DFT results

Formula	System	Method	Remark	Shortest Y–H distance between the molecule and an inhibitor (Y in the molecule, H in the inhibitor) [angstrom]	Height of the precursor Y atom above the topmost heavy atom of the undisturbed layer [angstrom]	Adsorbate net charge from Bader analysis [e]
a-SiO2 (4.1 OH/nm²)	tris(methylcyclopentadienyl)yttrium adsorbed on a full inhibitor layer of (dimethylamino)trimethylsilane (bound by SiMe3(NMe2) + H* → SiC3H9* + C2H7N; 2.8 per nm²), cell footprint 1.45 nm²	r2SCAN+rVV10	one patch of a glass that a learned potential made; the slab has a lower form	2.60	2.0	0.00